When substitutional lithium on the hafnium site in baddeleyite-type HfO$_{2}$ (charge -1, C1 symmetry, atom: the defect's O, with 1 O, 1 Li and 1 Hf as neighbours) is calculated with DFT (r2SCAN), the single-atom (Einstein) wavenumber (stiffest axis, with all other atoms held) is 629 cm-1, the single-atom (Einstein) wavenumber (middle axis, with all other atoms held) is 396 cm-1 and the single-atom (Einstein) wavenumber (softest axis, with all other atoms held) is 262 cm-1. We ran DFT (r2SCAN) on S on Si's site next to interstitial N in diamond cubic Si in Fd-3m (charge 0, Cs symmetry, atom: the defect's N, with 3 Si as neighbours) (remark: a nearby empty level may soften the modes too much; may depend on the cell's size and k-points) and found that its single-atom (Einstein) wavenumber (stiffest axis, with all other atoms held) is 951 cm-1, its single-atom (Einstein) wavenumber (middle axis, with all other atoms held) is 573 cm-1 and its single-atom (Einstein) wavenumber (softest axis, with all other atoms held) is 252 cm-1. When substitutional beryllium on the aluminum site adjacent to substitutional silicon on the aluminum site in wurtzite AlN (charge +1, Cs symmetry, atom: the defect's Be, with 3 N as neighbours) is calculated with HSE06 at r2SCAN's lattice, the single-atom (Einstein) wavenumber (stiffest axis, with all other atoms held) is 690 cm-1. When interstitial phosphorus in zinc-blende GaP in F$\bar{4}$3m, #216 (charge -1, C2 symmetry, atom: the defect's P, with 1 P and 2 Ga as neighbours) is calculated with DFT (r2SCAN), the single-atom (Einstein) wavenumber (stiffest axis, with all other atoms held) is 422 cm-1, the single-atom (Einstein) wavenumber (middle axis, with all other atoms held) is 343 cm-1 and the single-atom (Einstein) wavenumber (softest axis, with all other atoms held) is 239 cm-1.